DFT results

Compound  Symmetry  Theory  Lowest ω$_{opt}$(Γ) (< 0 if imaginary) [1/cm]
Ba2AuN  R3m  PBEsol  54.68